First-principles data

According to r2SCAN with semicore states, an O atom (bonded to 3 Ga at 1.87 to 1.92 Å) in amorphous GaZnO_x (Ga/Zn = 2/1) (defect-free, melt-quenched sample 6) (remark: such values missed their lab check; a learned potential made the glass) has a C_Q(¹⁷O) of 6.69 MHz. According to DFT-r2SCAN, an O atom (bonded to 2 In and 2 Zn; 1.72 Å from the defect) at an O vacancy (charge +2; the missing O was bonded to 3 In and 1 Zn; nearest metals Zn at 1.3 Å, In at 2.3 Å, In at 2.4 Å, In at 2.9 Å and Zn at 3.2 Å) in amorphous InZnO_x (In/Zn = 5/1) (remark: not checked against measurements; a learned potential made the glass; includes a lasting rearrangement of the glass; without the cell's charged background, about 0.2 eV higher per unit of positive charge; with the core hole its sign may differ) has an O 1s BE shift (initial state only) vs. mean O BE of the defect-free film of 0.42 eV and an O 1s binding energy shift in the initial-state approximation, relative to the same atom without the defect of 0.13 eV. At the ωB97X-D3(BJ) level, an intermediate of the gas-phase reaction Ti(N(CH3)2)4 + Si(NH2)4 → Ti(N(CH3)2)3(NH2) + Si(NH2)3(N(CH3)2) (singlet, with both the old and the new bonds; second reactant: a molecular model of an amino group; surface modeled: silicon nitride) shows a Si-N bond distance (bond that forms during the reaction) of 1.99 Å and a Mayer bond order of the new Si–N bond made by the reaction of 0.71. According to harmonic transition-state theory on optB88-vdW//rev-vdW-DF2, the elementary step CCCH2CH2CH(O)CO* + * → CCCH2CH2CHO* + CO* on Ir(100) (remark: the same calculation in rev-vdW-DF2 missed its lab check on barriers) has a decadic logarithm of the forward rate coefficient in s⁻¹ at 200 °C of 8.3, a decadic logarithm of the forward rate coefficient in s⁻¹ at 300 °C of 9.3, a decadic logarithm of the forward rate coefficient in s⁻¹ at 400 °C of 10.0 and a log10 of the reverse rate constant in s⁻¹ at 300 °C, per site at unit coverages of -1.7. At the PBEsol on r2SCAN geometries level, Ir_N in Ta4N5 (space group I4/m) (lowest-energy inequivalent site) (remark: not checked against measurements) shows an Ir impurity formation energy, referenced to bulk Ir and N2 of 4.29 eV. According to r2SCAN+rVV10 on r2SCAN geometries, an excess Ag atom dissolved in OSG (SiCOH) with 1 methyl : 3 Si (ground-state site in each structural model, averaged over models) (remark: not checked against measurements; the glass is a bond-switching model; inside a band) has a (2+/+) defect level above the top of the valence band of -0.67 eV. According to DFT-PBEsol, the P21/c monoclinic phase of Hf0.5Zr0.5O2 with Sc dopants on 12.5% of cation sites and W co-dopants on 6.25% (no applied stress, one SQS realization with cell contents Hf13Zr13Sc4W2O64) (remark: not checked against measurements) has a ΔE vs. Pca2_1 of -63.5 meV per formula unit. At the PBE0-D3(BJ)//ωB97X-D3(BJ) level, the pre-reaction complex of the gas-phase protonolysis NiCl2 + CH3C(O)OH → Ni(CH3C(O)O)Cl + HCl (triplet state) (remark: not checked against measurements) shows an enthalpy change from the free reactants at 298 K of -110.5 kJ mol⁻¹. According to ωB97X-D3(BJ), the gas-phase reaction of copper acetylacetonate, Cu(acac)2, with NH2 to form Cu(CH3C(O)CHC(CH2)O)(acac) and NH3 (acac: acetylacetonate) has a Hirshfeld charge of Cu in the first product of 0.65 e, a new N–H bond length in the second product of 1.01 Å, a N–H Mayer bond order in the second product (new bond) of 1.00 and a net charge on N in the second product from Hirshfeld population analysis of -0.33 e. At the optB88-vdW//rev-vdW-DF2 level, Hf(NH)F4* → Hf(NH)F3* + F* on Hf/N-terminated HfN(100) (remark: the same calculation in rev-vdW-DF2 missed its lab check) shows an intrinsic activation energy of the surface step, from the adsorbed reactant of 1.26 eV. According to DD-PBE0, the F_O defect in a-In-Ga-O (In/Ga = 1/5) (site: O, original coordination: 3 Ga (1.84, 1.90, 1.98 Å), Fermi level: CBM, reference states: ½F2 and ½O2) (remark: a learned potential made the glass; not checked against measurements; one site in one model) has an E_f (q = +1) of 0.11 eV. According to r2SCAN ΔSCF on r2SCAN+rVV10 geometries, an O atom (in CHO2; bonded to C, and to Ga of the surface; one of 2 alike) of the adsorbed product of the step OH* + HCOOH → O2CH* + H2O on hydroxylated (010) surface of β-Ga2O3 with OH densities of 5.8 nm⁻² (terminal) and 5.8 nm⁻² (bridging) (coverage 0.73 × 10¹⁴ cm⁻²) (remark: its lab check passed, but had no case like this; the product may have lower forms) has an O 1s BE (vs. E_vac of the adsorbate-free surface, one-point calibration to experiment) of 537.31 eV, an O 1s core-level shift with respect to the substrate line of 1.57 eV, a ΔBE_initial(O 1s) vs. substrate peak of 0.57 eV and an O 1s final-state shift vs. the substrate line of 1.00 eV. At the r2SCAN+rVV10 level, anatase-type TiO2 containing 2 interstitial H and 1 Ti-site Be for every 16 formula units (lowest-energy config. found, stress σ = 0, s.g. P1, ideal anatase axes a ≤ b) (remark: this method missed its lab check) shows a soft-mode fraction of the ionic dielectric constant along c of 0.12. At the DFT-PBEsol level, a kink in a ledge lying along [001] on the (110) surface plane of Ta (tantalum metal) (space group Im-3m) (Ta atom with coordination number 8 (cutoff 3.41 Å) on the unreconstructed (10 5 -1) vicinal surface, kink spacing 8.2 Å, terrace width 7.0 Å) shows a displacement Δz from the ideal bulk site along the outward normal of the vicinal surface of -0.29 Å, an average bond length change relative to bulk of -3.9 % and a centroid of the occupied d-projected DOS with respect to E_F of -1.59 eV. According to optB88-vdW//rev-vdW-DF2, the reaction Ru(EtCp)2(g) + 1/2 [Al(N(CH3)2)3]2(g) → RuAl(s) + 2 cyclo[C(CHCH3)CHCHCHCH](g) + 3 CH3NCH2(g) + 5/2 H2(g) (remark: this method missed its lab check, putting depositions too far uphill) has a ΔE_elec of reaction of 6.55 eV, a reaction free energy ΔG(T = 200 °C, p_i = 1 bar for each gas) of 1.07 eV, a reaction free energy ΔG(T = 300 °C, p_i = 1 bar for each gas) of 0.11 eV and a reaction free energy ΔG(T = 400 °C, p_i = 1 bar for each gas) of -0.85 eV. At the HISS level, As on O's site in bixbyite In2O3 (space group Ia-3) (net spin 1 μB at charge +2 and 0 μB at charge +1) (remark: it has rearranged away from the named sites; one charge is never the lowest (negative U); the host also self-traps holes; such values missed their lab check) shows an emission linewidth at 0 K for hole capture by the +1 charge state of 0.42 eV. At the PBEsol on HSE06 geometries level, the N_O-Li_i complex in α-quartz silicon dioxide (charge -1, spin 1/2, about C1 symmetry, nucleus: O with 2 Si at 1.62 to 1.71 Å, 1.71 Å from the atom with the most spin) (remark: this charge is never the stable one) shows a ¹⁷O A_iso of -116 MHz, an anisotropic part b of the ¹⁷O hyperfine interaction (A∥ = a_iso + 2b) of -21.4 MHz, an e²qQ/h for ¹⁷O of -3.56 MHz and an atomic spin population (Voronoi partitioning) of 0.144 electrons. According to DFT-HSE06, the Be_Al-C_N complex in wurtzite aluminium nitride (space group P6_3mc) (charge +1, spin 1/2, about Cs symmetry, nucleus: Al with 4 N at 1.88 to 1.90 Å, 4.93 Å from the atom with the most spin, mean of 2 alike) (remark: this charge is never the stable one) has a ²⁷Al quadrupolar coupling constant of 1.93 MHz, a quadrupole asymmetry parameter of 0.80, an atomic spin population (Voronoi partitioning) of 0.004 electrons, an atomic s spin population ρ_s (PAW sphere) of 0.001 electrons, an atomic p spin population ρ_p (PAW sphere) of 0.002 electrons and a d-orbital spin population in the atom's PAW sphere of 0.001 electrons. According to r2SCAN+rVV10, a top Fe atom (originally bonded to 5 F) carrying 1 Cl (the surface has 1 F fewer) on FeF3(01-12) (5-fold-coordinated site) (periodic surface cell, 1.33 nm² in area) (remark: a state may be metastable) has a Bader charge q of the iron atom of 2.04 e, an outward displacement of the Fe atom of 0.13 Å, a shortest Fe-surface bond distance, d_min of 1.90 Å and a residual coordination number of the Fe atom to the surface of 5. According to r2SCAN on HSE06 geometries, the C_Ge-V_Ge complex in diamond-cubic germanium (at the measured lattice, charge -2, spin 1, about Cs symmetry, nucleus: Ge with 4 Ge at 2.46 to 2.49 Å, 7.11 Å from the atom with the most spin, mean of 2 alike) (remark: the isotropic part lacks core polarization) has an isotropic ⁷³Ge hyperfine constant of -5.42 MHz and a ⁷³Ge dipolar hyperfine constant T (A∥ = a_iso + 2T) of -1.12 MHz. According to DFT-PBEsol, wurtzite Zn0.67Mg0.33O with Na on 8.33% of the cation sites and compensating vacancies on 4.17% of the O sites (stress-free, one quasi-random Zn28Mg16Na4O46 cell) (remark: the same calculation in HSE06 missed its lab check) has a calculated energy band gap (counting any defect levels) of 1.35 eV. At the DFT-r2SCAN level, As_Y in yttrium aluminum garnet (Y3Al5O12) shows a Bader charge on As for defect charge state q = -2 of 0.68 e. At the DD-PBE0 on HSE06 geometries level, the Si_N-Ti_Si complex in β-trisilicon tetranitride (charge 0, spin 1/2, on the N site with 3 Si at a mean 1.73 Å, about Cs symmetry, nucleus: Si with 4 N at 1.71 to 1.75 Å, 3.48 Å from the atom with the most spin, mean of 2 alike) (remark: the isotropic part lacks core polarization) shows an isotropic hyperfine constant a(²⁹Si) of -12.6 MHz and an anisotropic HF interaction constant b for ²⁹Si (defined by A∥ = a + 2b) of -0.86 MHz. At the optB88-vdW//rev-vdW-DF2 level, SiCl2N(CH3)2 adsorbed on Si-terminated Mo5Si3(110) (remark: the same calculation in rev-vdW-DF2 missed its lab check) shows a formation energy relative to CH4(g), NH3(g), SiH4(g), HCl(g) and H2(g) of -1.83 eV.